Computed values

Formula	Case	Method	Remark	Result
amorphous InGaZnO4 of low density (4.75 g/cm³)	O atom (of a hydroxyl; neighbours In at 2.20 Å (which has 4 O), In at 2.25 Å (5 O), In at 2.34 Å (6 O); H at 0.972 Å; 0.97 Å from the defect) at interstitial H (charge +1; as a hydroxyl; nearest metals In at 2.5 Å, In at 2.6 Å, In at 2.7 Å, Zn at 2.9 Å and Ga at 3.2 Å)	r2SCAN ΔSCF	a learned potential made the glass; without the cell's charged background, about 0.2 eV higher per unit of positive charge	O 1s core-level binding energy shift relative to the O average in the defect-free film 2.17 eV
the reaction SiHF* → SiF* + H* on Si/Ti-terminated C54-TiSi2(131) (axes a < b < c)	-	optB88-vdW//rev-vdW-DF2	not checked against measurements	ΔrE for separately adsorbed species 0.16 eV